DFT results

- rubidium gold copper telluride (Rb2AuCuTe2), film with its surfaces parallel to the (100) planes, about 8 Å thick (on the ordered crystal's own axes), with K for the outermost Rb: GGA-PBEsol valence band maximum below the vacuum level 3.8 eV
- Ta3Nb4 in I4/mmm, (110) surface, 4.6 Å film: GGA-PBEsol (remark: doubtful) average DOS within approximately ±0.2 eV of the Fermi level 1.413 states/eV per atom